First-principles data

Crystal	Symmetry	Case	Functional	Result
cubic SnInPt	F-43m	+2.4% uniaxial strain parallel to [001]	DFT-PBEsol	volume per atom 22 Å³/atom
tetragonal CuRbO	I4/mmm	-	SevenNet-0+D3(BJ) (machine-learned potential)	formation energy from the elements -1.0 eV per atom
orthorhombic SnZr4Hf3	Pmm2	-	DFT-PBE	formation energy from the elements -0.1 eV per atom
rhombohedral Mn2Te3	R-3c	-1.6% (0001) biaxial strain	WC	electronic density of states near the Fermi level (within about 0.2 eV) 0.737 states/eV per atom; largest local spin magnetic moment μ_spin 2.624 μ_B